First-principles data

We ran HSEsol on a nanosheet of ordered GaTe<sub>0.5</sub>Se<sub>0.5</sub> (two monolayers stacked with a 180° twist, selenium above gallium) (remark: doubtful) and found that its ionization energy is 5.32 eV. When TaCoMo (Imma) (1 + 1 superlattice) is calculated with r²SCAN, the compression modulus is 252 GPa. We ran r²SCAN on BiCu<sub>2</sub>Ba<sub>2</sub>As (P-6m2, #187) (1:1 superlattice) and found that its V/N is 28.1 A^3/atom. We ran LDA (VWN) on a nanosheet of PbAt<sub>2</sub> and found that its calculated smallest valence-to-conduction band gap at the same k-point is 2.263 eV.